Simulation summary

r2SCAN meta-GGA predicts that brannerite-type MgV2O6 (C2/m) has an electronic permittivity by r2SCAN of 4.67.
r2SCAN meta-GGA predicts that F1 N1 Sn2 Sr6 (Fm-3m, no. 225) has an electronic permittivity by r2SCAN of 17.65.